Computed values

Formula	System	Functional	Remark	Core-level Zn 2p3/2 binding-energy shift (relative to the substrate's own line) [eV]
hydroxylated wurtzite ZnO(0001), with 5.6 bridging OH per nm²	surface Zn atom (bonded to H and 3 O; 1.1 Å below the adsorbate-free surface's top heavy atom) beside reacted SiH3(NiPr2) (split into C6H16NSi (on O) and H (on Zn)), coverage 0.92 per nm²	HSE06 ΔSCF on r2SCAN+rVV10 geometries	its lab check passed, but had no case like this; the slab has an unscreened polarization field; the slab's own field lowers the top's lines by roughly 0.2 eV against the substrate's; other products may be lower	-0.03